N at the symmetric (112̄1)[11̄00] tilt GB in Ru (hcp), interstitial solute, N/A = 1.19 nm⁻² by DFT-r2SCAN -> closest N-Ru approach 1.91 Å, Bader charge on the nitrogen solute -1.06 e, increase in normal expansion over the pure, solute-free grain boundary 0.06 Å